formula, symmetry, theory, "theoretical bandgap difference (lowest direct − fundamental, DD-RSH-CAM) [eV]"
silver tetraiodozincate (Ag2ZnI4), "I-42m, No. 121", DD-RSH-CAM with spin-orbit coupling, 0.00